Computed values

Calculations on the (100) surface of Hf2In5 (P4/mbm) (10.2 Å film) with TASK yield a work function of 3.50 eV. Calculations on FeSn4 (P4/mcc) with hybrid DFT (HSE06) (remark: doubtful: it includes the strain energy of another functional's geometry) yield an energy of formation of 0.35 eV/atom. Calculations on a neutral Sb-on-Pt antisite in PtSiSb (Pbca) (24-atom cell, from the pure elements) with AM05 (remark: doubtful: it includes the strain energy of another functional's geometry) yield a defect formation energy of 3.87 eV. Calculations on a neutral aluminum-on-niobium antisite defect in NbAuAl2 (P4/mmm) (32-atom cell, from the pure elements) with r²SCAN+SOC yield a defect formation energy of 2.07 eV.